At the r2SCAN+rVV10 level, a surface O atom (bonded to 3 Hf, and to Cl of the adsorbate; 0.5 Å below the adsorbate-free surface's top heavy atom) beside intact adsorbed ClF3 on bare monoclinic HfO2(-111) (coverage 0.76 per nm²) (remark: at best metastable, as a reacted form is lower) shows a shortest bond length O-Hf of 2.22 Å, a longest bond length O-Hf of 2.39 Å and a bond length O-Cl (to the adsorbate) of 1.91 Å.